DFT results

crystal & symmetry & system & theory & remark & result \\
\hline
Mo & Im-3m & free-standing 1.18 nm thick (111) film, thickness: 13 atomic layers, adsorbate: F (ordered, top side only), coverage: 5.8 atoms/nm² & PBEsol on rescaled r2SCAN geometries & this method missed its lab check on elements' work functions & work function (mean of the top and bottom faces) 4.32 eV \\
clean ZrN(100) surface after uptake of 2.4 Br atoms/nm² & - & 0.84 nm² slab cell & rev-vdW-DF2//r2SCAN+rVV10 & - & work function 4.86 eV; change in work function from the unmodified surface 2.14 eV \\
initially bare Ru(10-10), after adsorbing 13.1 F per nm² & - & 0.92 nm² cell & rev-vdW-DF2//r2SCAN+rVV10 & r2SCAN+rVV10 missed its lab check on level shifts; r2SCAN+rVV10's magnetism here may be an artefact & work function 6.85 eV; change in work function from the unmodified surface 1.84 eV \\
adlayer of cod on Al/Cu-terminated η2-CuAl(001) (axes b < c < a) & - & 1.48 nm² cell, cod: 1,5-cyclooctadiene & rev-vdW-DF2 & a forced packing, past saturation & work function (3.4 per nm²) 4.44 eV; mean Bader charge per adsorbate (3.4 per nm²) -1.07 e; work function (4.1 per nm²) 4.10 eV; mean Bader charge per adsorbate (4.1 per nm²) -0.87 e \\
H/Co(0001) with 28.5 H atoms nm⁻² adsorbed on the originally clean surface & - & 0.63 nm² slab cell & r2SCAN+rVV10 & a lower structure may exist; this method missed its lab check on level shifts & work function 4.89 eV; change in work function from the unmodified surface -0.18 eV \\
N/Rh(100) with 0.9 N atoms nm⁻² adsorbed on the originally clean surface & - & 1.15 nm² slab cell & RPBE//r2SCAN+rVV10 & r2SCAN+rVV10 missed its lab check on level shifts & work function 4.97 eV; change in work function from the unmodified surface 0.04 eV \\
Ta & Im-3m & free-standing 2.96 nm thick (111) film, number of atomic layers N = 31 & r2SCAN meta-GGA & this method missed its lab check on elements' work functions; magnetic here, unlike the bulk, perhaps spuriously & work function 3.88 eV \\
Cu2Al3 & P-3m1 & free-standing 1.43 nm thick (11-20) film, number of atomic layers N = 7 & RPBE on rescaled r2SCAN geometries & this method missed its lab check on elements' work functions & work function 4.33 eV \\
Al3Ir & P63/mmc & free-standing 0.77 nm thick (0001) film, 6-atomic-layer slab with two Al-terminated surfaces, each cleaved 1.32 Å above the underlying mixed Al–Ir layer & RPBE on rescaled r2SCAN geometries & this method missed its lab check on elements' work functions & work function 3.63 eV \\
TaN & P-6m2 & free-standing 1.3 nm thick (0001) film, 9 atomic planes, Ta termination on each side, ordered N adsorption on the top surface at 6.7 atoms nm⁻² & r2SCAN meta-GGA & this method missed its lab check on elements' work functions & work function (mean of the top and bottom faces) 5.39 eV \\
Os2Al3 & I4/mmm & free-standing 0.88 nm thick (110) film, number of atomic layers N = 4 & r2SCAN meta-GGA & this method missed its lab check on elements' work functions & work function 4.81 eV \\
RuSi & Pm-3m & free-standing 1.44 nm thick (110) film, number of atomic layers N = 7 & PBEsol on rescaled r2SCAN geometries & this method missed its lab check on elements' work functions & work function 5.04 eV \\
adlayer of CuCp on Al/Cu-terminated θ-CuAl2(101) & - & slab cell with a surface area of 1.41 nm² & rev-vdW-DF2 & at best metastable in rev-vdW-DF2 & work function (2.8 per nm²) 4.04 eV; mean Bader charge per adsorbate (2.8 per nm²) -1.40 e \\
adlayer of Cp on Mo/Si-terminated tetragonal MoSi2(110) & - & slab cell with a surface area of 1.61 nm² & rev-vdW-DF2 & the surface itself rearranges; a forced packing, past saturation & work function (5.6 per nm²) 4.07 eV; mean Bader charge per adsorbate (5.6 per nm²) -0.73 e \\
Pd2Al3 & P-3m1 & free-standing 0.44 nm thick (10-10) film, 4-atomic-layer slab with two Al-terminated surfaces & RPBE on rescaled r2SCAN geometries & this method missed its lab check on elements' work functions & work function 4.18 eV \\
initially bare NbN(100) with 7.7 × 10¹⁴ N cm⁻² replaced by O & - & 0.78 nm² slab cell & rev-vdW-DF2//r2SCAN+rVV10 & a rebuilt layer, which a real surface needn't reach & work function 3.87 eV; change in work function from the unmodified surface 0.31 eV \\
CoSi & P213 & free-standing 0.62 nm thick (110) film, 12 atomic layers, Si-terminated on both faces and cut 0.58 Å above the next Co/Si layer, with an ordered H adlayer of 3.7 atoms/nm² on the top face & PBEsol on rescaled r2SCAN geometries & this method missed its lab check on elements' work functions & work function (mean of the top and bottom faces) 4.97 eV \\
initially bare Ag(111), after adsorbing 6.9 F per nm² & - & 0.86 nm² cell & rev-vdW-DF2//r2SCAN+rVV10 & r2SCAN+rVV10 missed its lab check on level shifts & work function 7.12 eV; change in work function from the unmodified surface 2.38 eV \\
Br/Pd(111) with 5.1 Br atoms nm⁻² adsorbed on the originally clean surface & - & 0.79 nm² slab cell & RPBE//r2SCAN+rVV10 & its electronic state is in doubt; r2SCAN+rVV10 missed its lab check on level shifts; r2SCAN+rVV10's magnetism here may be an artefact & work function 5.08 eV; change in work function from the unmodified surface 0.06 eV \\
O/Ir(100) with 27.2 O atoms nm⁻² adsorbed on the originally clean surface & - & 1.18 nm² slab cell & RPBE//r2SCAN+rVV10 & a rebuilt layer, which a real surface needn't reach; r2SCAN+rVV10 missed its lab check on level shifts & work function 5.40 eV; change in work function from the unmodified surface 0.00 eV \\
TaSi2 & P6222 & free-standing 0.47 nm diameter [0001] nanowire, 8 atoms per unit cell, composition Ta3Si5 & r2SCAN meta-GGA & this method missed its lab check on elements' work functions & work function 4.53 eV \\
PtAl & P213 & free-standing 0.73 nm thick (100) film, thickness 6 atomic layers, each face terminated by Al and Pt and cut 0.92 Å above the subsurface Al/Pt layer, ordered H adatoms on the top face only, areal density 4.2 nm⁻² & r2SCAN meta-GGA & this method missed its lab check on elements' work functions & work function (mean of the top and bottom faces) 4.79 eV \\
HfSi2 & Cmcm & free-standing 0.83 nm thick (110) film, 14 atomic layers, symmetric Si termination, as-cut d_12 = 0.38 Å to the subsurface Si layer & r2SCAN meta-GGA & this method missed its lab check on elements' work functions & work function 5.10 eV \\
AuAl2 & Fm-3m & free-standing 0.69 nm thick (111) film, 6 atomic layers, both faces Al-terminated and cut 0.87 Å above the next Au layer & RPBE on rescaled r2SCAN geometries & this method missed its lab check on elements' work functions & work function 4.21 eV \\